Compound	Symmetry	System	Method	Average linear-response Hubbard U [eV]	Average intersite interaction V with the ligands from linear-response theory [eV]	d character of the VBM (PBEsol+U+V) [%]
CrCuO4	Cmcm, No. 63	element: Cu	PBEsol+U+V	9.69	1.20	9
RuBiO5	P1, No. 1	element: Ru	PBEsol+U+V	6.15	1.57	21
FeNi7Ge8Te8O48	P-3, No. 147	element: Fe	PBEsol+U+V	7.85	1.08	2
Co2La2CaSi3O12	I41/acd, No. 142	element: Co	PBEsol+U+V	7.64	0.84	9